{"formula": "CaMgSi₂O₆ in non-crystalline form", "case": "reaction Ca-O + HF → Ca-F + H-O of one molecule with one Ca-O bond, one bond picked for a low TS: Ca–O = 2.31 Å, attacked Ca CN 6 (O), leaving O with 1 Si and 2 Ca, angles to bond 108° and 132°, in the product", "xc": "r2SCAN+rVV10", "remark": "a learned potential made the glass; other bonds change too; the molecule falls apart with no barrier; the attacked bond doesn't fully break", "Bader charge on the attacked Ca atom [e]": 1.67, "QTAIM charge of the leaving O atom [e]": -1.52, "atoms-in-molecules (AIM) net charge of the molecule's fluorine [e]": -0.87, "atoms-in-molecules (AIM) net charge of the transferred hydrogen [e]": 0.67}
{"formula": "amorphous SiOCN with 11% H (modelled as Si40O40N18C10H14)", "case": "reaction Si-N + HBr → Si-Br + H-N of one molecule with one Si-N bond, at one 1.73 Å bond picked as typical, with the attacked Si bonded to 3 O and 1 N, and the leaving N to 3 Si at angles of 115° and 122° to the bond", "xc": "PBE0-D3(BJ) on r2SCAN+rVV10 geometries", "remark": "the glass is a bond-switching model; the highest of 2 saddles", "theoretical transition-state band gap at Γ [eV]": 6.51}
{"formula": "beta-trisilicon tetranitride", "case": "S dopant on a N site (S_N), site: N 2c (3-fold axis), charge state: -1, w/o free-carrier scattering, directional avg.", "xc": "r2SCAN + T-matrix and Boltzmann transport", "remark": "this method missed its lab check on dopants that give free carriers; the defect's scattering is probably a little low; this method makes the pure crystal's conductivity far too high; a defect's relative effect may be much too large", "n_defect for a 10% reduction in κL at 300 K [cm^-3]": 6.5e+18, "n_defect for a 50% reduction in κL at 300 K [cm^-3]": 1e+20}
{"formula": "the gas-phase ligand exchange Ni(EtCp)2 + Al(CH3)3 → Ni(EtCp)(CH3) + Al(EtCp)(CH3)2", "xc": "transition-state theory with Eckart tunneling on ωB97M-V//ωB97X-D3(BJ)", "remark": "not checked against measurements", "decadic logarithm of the reaction rate constant in cm³ per molecule per second at 100 °C in the high-pressure limit": -23.6, "decadic logarithm of the reaction rate constant in cm³ per molecule per second at 200 °C in the high-pressure limit": -20.4, "decadic logarithm of the reaction rate constant in cm³ per molecule per second at 300 °C in the high-pressure limit": -19.1, "decadic logarithm of the reaction rate constant in cm³ per molecule per second at 400 °C in the high-pressure limit": -18.5}
{"formula": "bare TiN(100) surface", "case": "C atom (in CH3; bonded to 3 H, and to Ti of the surface) of the adsorbed product of the step InMe3 → InMe2* + Me*, adsorption density 0.86 nm⁻²", "xc": "RPBE ΔSCF on r2SCAN+rVV10 geometries", "remark": "its lab check passed, but had no case like this; the product may have lower forms", "C 1s BE (vs. EF, one-point calibration to experiment) [eV]": 282.95}
{"formula": "InTe monolayer with the GaSe structure on polar monolayer Ga₂Se₃ with the α-In₂Se₃ structure", "case": "√3×√3 on 2×2 cells, rotated by 30°, the polar layer strained to fit, the polar layer's dipole towards GaSe-type InTe, which lies on its fourfold side", "xc": "rev-vdW-DF2 with spin-orbit coupling", "remark": "not checked against measurements", "theoretical electronic band gap [eV]": 0.7}
{"formula": "a bilayer of GaSe-type GaInS2 (S-In-Ga-S from the bottom) on HfSe2 in AbC BccB stacking", "case": "sites lettered from the bottom, anions in capitals, strained to a common lattice", "xc": "rev-vdW-DF2", "remark": "not checked against measurements; sensitive to the choice of valence shells", "energy relative to AbC AbbA stacking [meV per unit cell]": 16.03, "interlayer spacing d (between the facing atomic planes) [Å]": 3.101}
{"formula": "CF₃ on 1 ML H-capped Si(111) (one H atop each top Si)", "case": "associative (non-dissociative) adsorption at 0.87 nm⁻²", "xc": "r2SCAN+rVV10", "remark": "at best metastable, as a reacted form is lower in r2SCAN+rVV10; a bond of the surface opens", "minimum C-Si distance between adsorbate C and surface Si [Å]": 1.97, "maximum adsorption-induced C–F bond length change [Å]": 0.036}
{"formula": "Ru(0001) with hcp-site O at one-quarter-monolayer coverage in a (2×2) arrangement", "case": "band of the O-C stretch of CH3 bonded to O (one mode per cell) at the reacting site after the step MeOH → OMe* + H* (MeOH dissociates at a bond to H), cell area 1.0 nm²", "xc": "DFT-PBEsol", "remark": "the product may have lower forms", "average length of the stretching bonds [Å]": 1.427}
{"formula": "bare monoclinic ZrO2(001)", "case": "O atom (in CH3O; bonded to C, and to 2 Zr of the surface) of reacted MeOH (split into CH3O (on Zr) and H (on O)), coverage 0.93 per nm²", "xc": "r2SCAN on r2SCAN+rVV10 geometries", "remark": "the surface is metastable, as it has a lower form; other products may be lower", "Bader charge on O in the ground state [e]": -1.25, "Bader charge on O in the core-hole state, including the charge of the hole [e]": -0.75, "extra electrons in the adsorbate's Bader volumes with the core hole relative to the ground state (overestimate of charge transfer)": 0.30}
{"formula": "gaseous Ni(OH)(iPr-amd)", "case": "name: (N,N'-diisopropylacetamidinato)(hydroxo)nickel", "xc": "ωB97M-V without VV10//ωB97X-D3(BJ)", "permanent dipole moment (PDM) [D]": 4.26}
{"formula": "interstitial H in amorphous In-Mg oxide (In:Mg = 5:1)", "case": "145-atom sample no. 6", "xc": "DD-PBE0 + transition-state theory with r2SCAN prefactors", "remark": "a learned potential made the glass; the activation energy is too high, to judge by measurements on In-Ga-Zn oxides", "activation energy Ea for diffusion of the defect with charge +1 between 100 and 400 °C [eV]": 1.53, "log D0 (base 10, D0 in cm²/s) from the Arrhenius relation D = D0 exp(-Ea/kT), q = +1, 100 to 400 °C": -1.2}
{"formula": "gaseous CuCp(NH3)", "case": "name: ammine(cyclopentadienyl)copper", "xc": "binary-encounter-Bethe (BEB) theory on G0W0 levels//ωB97X-D3(BJ)", "remark": "not checked against measurements", "total electron ionization cross section at 8 eV [Å²]": 0.376, "total electron ionization cross section at 10 eV [Å²]": 1.22, "total electron ionization cross section at 12 eV [Å²]": 2.16, "total electron ionization cross section at 15 eV [Å²]": 4.38, "total electron ionization cross section at 20 eV [Å²]": 8.14, "total electron ionization cross section at 30 eV [Å²]": 13.9}
{"formula": "[Ru(C₂HO₄)(H₂O)₅]⁺(aq)", "case": "octahedral, singlet, ligand bound by 1 carboxyl O, protonated at carboxyl O; ligand, in any protonation state: oxalate", "xc": "ωB97M-V/SMD//B3LYP-D4 with no outer waters", "Ru charge in Knizia's intrinsic atomic orbital scheme [e]": 0.92, "q_IAO(oxalate) [e]": -0.69, "mean IAO charge of the aqua ligands [e]": 0.16, "highest IAO charge on any H atom [e]": 0.435}
{"formula": "amorphous mixed oxide of indium, gallium and zinc in the atomic proportions 4:2:3", "case": "O atom (bonded to 2 In, 1 Ga and 1 Zn; to 1 In, 1 Ga and 1 Zn without the defect; 2.97 Å from the defect) at an O vacancy holding one H (charge -1; as H on metal; the missing O was bonded to 1 In, 1 Ga and 1 Zn; nearest metals Ga at 1.8 Å, Zn at 2.5 Å, In at 2.6 Å, Zn at 3.0 Å and In at 3.5 Å)", "xc": "LAK on r2SCAN geometries", "remark": "such values missed their lab check; a learned potential made the glass; it may ionize in a larger cell; metals trap two of the electrons, and in HSE06 such forms are almost never as stable as charge +1", "NQCC C_Q for ¹⁷O [MHz]": 2.38}
{"formula": "Si_C near the nitrided SiO₂/4H-SiC(112̄0) interface", "case": "at a depth of 6.8 Å in the 4H-SiC from interface 2, site bound to 4 Si", "xc": "TASK", "remark": "one site in one model; the same calculation in HSE06 missed its lab check", "effective Hubbard correlation energy U of the defect at charge +1 [eV]": 0.41}
{"formula": "α-cristobalite SiO₂(101) surface with 4.9 single silanol groups/nm²", "case": "reaction O-SiH3* + Me2NNH2 → O-SiH2(NHNMe2)* + H2 (co-reactant's ligand exchange; following O-H* + SiH3(NiPr2) → O-SiH3* + HNiPr2; the grafted Si is bonded to one O of the surface), 1.63 nm² supercell", "xc": "HSE06-D3(BJ)//r2SCAN+rVV10 with a CCSD(T) cluster correction", "remark": "not checked against measurements", "E_ads before reaction (negative = bound) [eV]": -0.95, "energy of the separated products relative to the separated reactants [eV]": -0.84, "relative energy of the adsorbed product state before desorption (separated reactants = 0) [eV]": -0.95, "desorption energy of the gas-phase product [eV]": 0.11}
{"formula": "elementary step *H₂ → 2 *H on Mo(110) in the presence of 2.3 adsorbed EtCp per nm²", "case": "surface cell area 1.75 nm²", "xc": "rev-vdW-DF2", "remark": "this method missed its lab check on clean surfaces' barriers; the saddle has no imaginary mode on a rigid slab; the saddle is mainly another motion than the bond's breaking; the clean surface's cell may differ in width", "ΔΔE_TS (covered − clean, each vs. gas phase) [eV]": 0.17}
{"formula": "gas-phase ion-pair formation e⁻ + Ru(acac)2(cod) → Ru(acac)2⁻ + cod⁺ + e⁻", "case": "acac: acetylacetonato, cod: 1,5-cyclooctadiene", "xc": "ωB97M-V//ωB97X-D3(BJ)", "remark": "not checked against measurements", "thermochemical onset at 0 K [eV]": 9.82}
{"formula": "Si₀.₅Ge₀.₅(100) p(2×2) buckled-dimer surface with 13.1 O atoms nm⁻² adsorbed on the initially clean surface", "case": "removal of one surface atom as Si(g), 1.23 nm² surface cell", "xc": "rev-vdW-DF2//r2SCAN+rVV10", "remark": "not checked against measurements; a rebuilt layer, which a real surface needn't reach; an upper bound; one random arrangement of the alloy", "ΔE_rem (minimum over sites found, any ligands supplied by the surface) [eV]": 6.28}
{"formula": "cubic yttrium(III) oxide", "sg": "Ia3̄, cubic", "case": "Hf–H defect pair (Hf_Y–Hᵢ), charge -1, spin 1/2, on the Y site with 6 O at a mean 2.28 Å, about C1 symmetry, nucleus: Y with 6 O at 2.25 to 2.38 Å, 3.8 Å from the atom with the most spin", "xc": "PBEsol on HSE06 geometries", "Voronoi spin population of the atom [electrons]": 0.146}
{"formula": "YAG (yttrium aluminium garnet)", "case": "Gd dopant on an Al site (Gd_Al), site 16a, first shell 6 × O at 1.92 Å on average, μi = μi(elemental)", "xc": "rev-vdW-DF2 with HSE06 band edges", "remark": "the guest's 4f shell is frozen; not checked against measurements", "defect formation enthalpy with the Fermi energy at midgap [eV]": 0.77, "defect charge state q (EF at midgap) [e]": 0.00}
{"formula": "Cl on O's site in amorphous In-Zn oxide (In:Zn = 1:2)", "case": "at an O site originally bonded to Zn at 1.96 Å, Zn at 2.03 Å, In at 2.06 Å, In at 2.46 Å", "xc": "DD-PBE0", "remark": "a learned potential made the glass; not checked against measurements; one site in one model; includes a lasting rearrangement of the glass", "energy of reaction of ½Cl₂ with the oxygen vacancy of charge 0 to give a filled site of charge +1 (Fermi level at the bottom of the conduction band, negative if energetically favourable) [eV]": -1.21}
{"formula": "bare AlN(10-10)", "case": "ordered monolayer of the amine C12H27N (R-NH2 → RNH2*, R = dodecyl), 3.24 molecules per nm², 1 per cell", "xc": "rev-vdW-DF2", "remark": "this kind of calculation missed its lab check; such changes were mostly too negative; protons moved, so the layer isn't quite the equation's product", "work function shift relative to the uncoated surface, from the vacuum potential step in the absence of band bending [eV]": -0.39}